Computed values

We ran transition-state theory on optB88-vdW//r2SCAN+rVV10 on (diisopropylamino)silane adsorbed on a full inhibitor layer of aniline (bound by aniline → C6H6N* + ½ H2; 2.7 per nm²) on clean W(110) surface (1.48 nm² cell) (remark: not checked against measurements; the inhibitors move aside, over an unknown barrier; with estimated vibrations) and found that its Arrhenius activation energy of molecular desorption at 250 °C is 1.49 eV, its common logarithm of k_des in s⁻¹ for the molecularly adsorbed species leaving intact at 150 °C is 0.9, its common logarithm of k_des in s⁻¹ for the molecularly adsorbed species leaving intact at 250 °C is 4.4 and its common logarithm of k_des in s⁻¹ for the molecularly adsorbed species leaving intact at 350 °C is 6.7.
When bis(cyclopentadienyl)ruthenium adsorbed on Mo(110)-(2×1)-O (0.5 ML, threefold hollow sites) (1.12 nm² cell) is calculated with transition-state theory on rev-vdW-DF2//r2SCAN+rVV10 (remark: not checked against measurements), the Arrhenius activation energy of molecular desorption at 250 °C is 0.56 eV, the common logarithm of k_des in s⁻¹ for the molecularly adsorbed species leaving intact at 150 °C is 9.5, the common logarithm of k_des in s⁻¹ for the molecularly adsorbed species leaving intact at 250 °C is 10.8, the common logarithm of k_des in s⁻¹ for the molecularly adsorbed species leaving intact at 350 °C is 11.7 and the common logarithm of k_des in s⁻¹ for the molecularly adsorbed species leaving intact at 450 °C is 12.3.